First-principles data

| Compound | Space group | Theory | Theoretical smallest direct gap [eV] |
|---|---|---|---|
| HgZn2SeTe2 | I-4m2 | PBEsol+D3(BJ) | 0.381 |